{"formula": "Mg5ZnCdSe7", "sg": "Imm2", "case": "neutral vacancy on the Mg sublattice (V_Mg) (site 3 of 5), cell size N_atoms = 28", "xc": "DFT-r2SCAN", "average outward movement of the atoms coordinating the defect site [Å]": 0.072, "largest atomic shift in the host crystal [Å]": 0.396}
{"formula": "ScTaO4", "sg": "I41md", "case": "neutral Ta-on-Sc antisite, 36-atom cell", "xc": "DFT-PBE", "average outward movement of the atoms coordinating the defect site [Å]": -0.076, "largest atomic shift in the host crystal [Å]": 0.106}
{"formula": "B3P2As", "sg": "I-4m2", "case": "neutral B vacancy (next to 2 As and 2 P), 30-atom cell", "xc": "DFT-r2SCAN", "average outward movement of the atoms coordinating the defect site [Å]": -0.044, "largest atomic shift in the host crystal [Å]": 0.191}
{"formula": "Ga2Al3As3Sb2", "sg": "P1", "case": "neutral Al on the Sb site (Al_Sb) (next to 3 Al and 1 Ga), cell size N_atoms = 30", "xc": "DFT-PBE", "average outward movement of the atoms coordinating the defect site [Å]": -0.089, "largest atomic shift in the host crystal [Å]": 0.159}